{"formula": "glassy ZrSiO4", "case": "reaction Zr-O + NH3 → Zr-NH2 + H-O of one molecule with one Zr-O bond, TS for attack on Zr at one typical site: 1.99 Å bond, Zr with 6 O neighbors, leaving O with 3 Zr neighbors, angles to the bond 107° and 119°", "xc": "r²SCAN+rVV10", "remark": "a learned potential made the glass; other bonds change too; the attacked bond doesn't fully break", "net Bader charge of the zirconium atom under attack [e]": 2.63, "net Bader charge on the departing O [e]": -1.34, "QTAIM charge of the molecule's N atom [e]": -1.45, "partial charge (Bader) on the transferred H [e]": 0.58}